- fluorine-on-oxygen substitutional defect in InGaZnO₄ (amorphous, low density, 5.53 g/cm³), O position, pre-defect bond distances (Å): 1.86 (Ga), 1.94 (Zn), 2.32 (In), 2.40 (In): hybrid DFT (HSE06) (remark: a learned potential made the glass; not checked against measurements; one site in one model) energy change on filling the oxygen vacancy from ½F₂ (charge 0 before and +1 after, Fermi level at the conduction band edge, negative if favourable) -4.32 eV, energy change on filling the oxygen vacancy from ½F₂ (charge +2 before and +1 after, Fermi level at the conduction band edge, negative if favourable) -4.48 eV